niobium tungsten carbide NbWC$_2$ (space group Imm2) | BEEF-vdW (remark: doubtful: it includes the strain energy of another functional's geometry) | energy of mixing ΔE$_{mix}$ (reference states: WC and NbC, both in space group P$\bar{6}$m2) 8.601 meV atom⁻¹
niobium tungsten carbide Nb$_3$WC$_4$ (space group Fmm2) | HSE06 (remark: doubtful: it includes the strain energy of another functional's geometry) | energy of mixing ΔE$_{mix}$ (reference states: WC and NbC, both in space group P$\bar{6}$m2) 12.53 meV atom⁻¹